Within scalar-relativistic PBE0, the Cr–Pb pair (neutral atoms, isolated) (lowest electronic state found, relative to the separate atoms) (remark: not checked against measurements) is found to have an interaction potential at an internuclear distance of 0.7 Å of 783.9 eV, an interaction potential at an internuclear distance of 0.8 Å of 466.7 eV and an interaction potential at an internuclear distance of 0.9 Å of 292.3 eV.

near-interface oxygen vacancy in a-HfO₂/a-In₂O₃ (6.5 Å into the amorphous In2O3 from interface 1, at a site bonded to 4 In) was studied in HISS (remark: one site in one model; one charge is only metastable; the glass itself may hold the carrier; a charge may be bound only by the small cell; the same calculation in HSE06 missed its lab check), where its (+1/0) charge transition level above the VBM of amorphous In₂O₃ equals 3.11 eV.

Al₂Ti (space group Cmmm, no. 65) (0.2 at.% excess Ti, with the a axis shorter than b) was studied in RPBE + transition-state theory with r2SCAN vibrations (remark: the same calculation in r2SCAN missed its lab check on diffusion in compounds; a lower path may exist), where its activation energy for net-transport (non-tracer) diffusion of whole formula units along the c axis at 300 °C equals 2.36 eV, its base-10 logarithm of the formula-unit diffusion coefficient for net, non-tracer transport parallel to c, in cm²/s, at 100 °C equals -35.6, its base-10 logarithm of the formula-unit diffusion coefficient for net, non-tracer transport parallel to c, in cm²/s, at 300 °C equals -24.5 and its base-10 logarithm of the formula-unit diffusion coefficient for net, non-tracer transport parallel to c, in cm²/s, at 400 °C equals -21.4.

Within r2SCAN with semicore states, a Ga atom (bonded to 5 O at 1.89 to 2.18 Å) in amorphous oxide of In and Ga in the atomic ratio 3:1 (defect-free, quenched sample 2) (remark: such values missed their lab check; a learned potential made the glass) is found to have a ⁷¹Ga quadrupole coupling constant (C_Q) of -7.2 MHz.